compound & system & theory & remark & W 4f7/2 XPS peak position on a Fermi-referenced binding-energy scale calibrated with one measured line [eV] & E$_{B}$(W 4f7/2) − E$_{B}$(substrate W 4f7/2) [eV] & initial-state contribution to the substrate-referenced tungsten 4f7/2 binding-energy shift [eV] & screening component of the substrate-referenced tungsten 4f7/2 binding-energy shift [eV] \\
\hline
pristine W(110) & surface W atom (bonded to H and 10 W, and to C of the adsorbate; level with the adsorbate-free surface's top heavy atom; one of 3 alike) beside reacted AlMe3 (split into CH3Al (on W) and 2 × CH3 (on W)), θ = 0.88 nm⁻² & r2SCAN ΔSCF on r2SCAN+rVV10 geometries & its lab check passed, but had no case like this; other products may be lower & 31.23 & -0.16 & 0.02 & -0.18 \\